Simulation summary

threefold-coordinated Si atom with one dangling bond and three Si neighbours, near the interface between SiO2 and Si(001) (model no. 3), 0.8 Å into the Si from interface 2, total charge +1, reaction: Si-H + H in a bond of the channel → bare Si + H2 | r2SCAN meta-GGA (remark: one path at one site in one model; the H2 is bound to the site; the reactants have a lower arrangement; the same calculation in HSE06 missed its lab check) | barrier for the forward reaction 0.83 eV | reaction energy (negative = exothermic) 0.51 eV
an N vacancy near the interface of Si3N4 on the polar faces of GaN, 1.4 Å into the GaN from interface 1, the Ga face, (0001), of GaN against Si3N4, total charge +2, reaction: H in the N vacancy → the vacancy + H on a nearby anion | HISS (remark: one path at one site in one model; not checked against measurements) | barrier for the forward reaction 2.61 eV | energy of the transition state relative to the final state 1.59 eV | reaction energy (negative = exothermic) 1.03 eV
O vacancy near the interface of SiO2 on the (0001) and (000-1) faces of 4H-SiC, 0.4 Å into the amorphous SiO2 from interface 2, the C face, (000-1), of 4H-SiC against SiO2, total charge 0, reaction: Si-C + H2 → Si-H + H-C | HSE06 hybrid DFT (remark: one path at one site in one model; not checked against measurements) | barrier for the forward reaction 0.85 eV | energy of the transition state relative to the final state 2.76 eV | reaction energy (negative = exothermic) -1.91 eV
a regular O atom near the interface of HfO2/SiO2 on Si(001), 1.3 Å into the amorphous SiO2 from interface 1, the upper (001) face of Si against SiO2, total charge +1, reaction: H in a bond of the channel → H on the interface's O | r2SCAN meta-GGA (remark: one path at one site in one model; the reactants have a lower arrangement; not checked against measurements) | barrier for the forward reaction 1.66 eV | reaction energy (negative = exothermic) 0.32 eV
N DB with two Si back bonds and one Ga back bond near the Si3N4/Al0.25Ga0.75N interfaces on the polar faces, 1.1 Å into the amorphous Si3N4 from interface 1, the metal face, (0001), of Al0.25Ga0.75N against Si3N4, total charge 0, reaction: N• + H2 → N-H + H | RPBE (remark: one path at one site in one model; the released atom ends up bonded, not free; more than one step, with one saddle converged; not checked against measurements) | barrier for the forward reaction 0.20 eV | energy of the transition state relative to the final state 1.85 eV
trivalent Si center back-bonded to two N atoms and one O atom near the Si(001)/Si4O5N2 interface, 4.1 Å into the amorphous Si4O5N2 from interface 1, total charge 0, reaction: Si-Cl + H2O → Si-OH + HCl | HSE06 hybrid DFT (remark: one path at one site in one model; an end point may not be fully relaxed; the path dips below its start; not checked against measurements) | barrier for the forward reaction 0.73 eV | reaction energy (negative = exothermic) -0.04 eV
Ga DB (Sb_2O back-bonded) near Al2O3/GaSb(001) with Ga termination, 0.2 Å into the GaSb from interface 1, the upper cation-terminated (001) face of GaSb against Al2O3, total charge 0, reaction: Ga• + H2 → Ga-H + H | HISS (remark: one path at one site in one model; the released atom ends up bonded, not free; not checked against measurements) | barrier for the forward reaction 1.50 eV
V_O near the a-HfO2/a-InGaZn4O7 interface, 2.0 Å into the amorphous InGaZn4O7 from interface 2, total charge +1, reaction: H in the O vacancy → the vacancy + H on a nearby anion | HISS (remark: one path at one site in one model; may include a change elsewhere in the stack; not checked against measurements) | barrier for the forward reaction 2.10 eV | energy of the transition state relative to the final state 1.73 eV | reaction energy (negative = exothermic) 0.37 eV
V_O near the a-Al2O3/a-In3GaZn2O8 interface, 2.4 Å into the amorphous In3GaZn2O8 from interface 2, total charge 0, reaction: the O vacancy + H2 → 2 H on its cations | r2SCAN meta-GGA (remark: one path at one site in one model; not checked against measurements) | barrier for the forward reaction 1.37 eV | energy of the transition state relative to the final state 0.91 eV | reaction energy (negative = exothermic) 0.46 eV
Si_2O≡Si dangling bond near the Si(001)/HfO2 interface, 0.4 Å into the Si from interface 1, the upper (001) face of Si against HfO2, total charge 0, reaction: Si• + H2O → Si-OH + H | HSE06 hybrid DFT (remark: one path at one site in one model; the released atom ends up bonded, not free; an end point may not be fully relaxed; more than one step, with one saddle converged; the path dips below its start; not checked against measurements) | barrier for the forward reaction 0.60 eV
near-interface Ge dangling bond backed by three Ge, Al2O3 on Ge(001), 0.7 Å into the Ge from interface 1, the upper (001) face of Ge against Al2O3, total charge 0, reaction: Ge• + H2O → Ge-OH + H | RPBE (remark: one path at one site in one model; the released atom ends up bonded, not free; the start is hardly a minimum; not checked against measurements) | barrier for the forward reaction 0.01 eV
As(Ga)3 dangling-bond defect near the GaAs(110)/HfO2 interface, 1.2 Å into the GaAs from interface 2, the lower (110) face of GaAs against HfO2, total charge 0, reaction: As• + H2 → As-H + H | LC-ωPBE (remark: one path at one site in one model; the dangling bond's spin starts on another atom; the released atom ends up bonded, not free; not checked against measurements) | barrier for the forward reaction 1.10 eV | energy of the transition state relative to the final state 1.35 eV | reaction energy (negative = exothermic) -0.25 eV
an O vacancy near the interface of amorphous HfO2 on amorphous In2O3, 2.0 Å into the amorphous HfO2 from interface 1, total charge +2, reaction: H in the O vacancy + H on a nearby anion → the vacancy + H2 | HISS (remark: one path at one site in one model; the H2 is bound to the site; not checked against measurements) | barrier for the forward reaction 1.14 eV
dangling bond on Si back-bonded to one Ge, one O and one Si near the interface between SiO2 and Si0.5Ge0.5(001) strained to the Si lattice, 0.7 Å into the Si0.5Ge0.5 from interface 2, total charge +1, reaction: among the atoms of Si-H + H in a bond of the channel, a step that breaks Si-H and Si-H and forms Si-Si and H-H | HISS (remark: one path at one site in one model; a more direct path may be much lower; the H2 is bound to the site; the same calculation in HSE06 missed its lab check) | barrier for the forward reaction 1.32 eV | energy of the transition state relative to the final state 0.86 eV
V_O near the a-Al2O3/a-InGaZn4O7 interface, 5.1 Å into the amorphous Al2O3 from interface 2, total charge +2, reaction: H in the O vacancy + H on a nearby anion → the vacancy + H2 | HISS (remark: one path at one site in one model; may include a change elsewhere in the stack; not checked against measurements) | barrier for the forward reaction 1.35 eV | energy of the transition state relative to the final state 1.26 eV | reaction energy (negative = exothermic) 0.10 eV
O vacancy near the interface of SiO2 on relaxed Si0.25Ge0.75(001), 0.1 Å into the Si0.25Ge0.75 from interface 1, total charge 0, reaction: Si-Si + H2 → Si-H + H-Si | HISS (remark: one path at one site in one model; the reactants have a lower arrangement; not checked against measurements) | barrier for the forward reaction 1.71 eV | reaction energy (negative = exothermic) -0.27 eV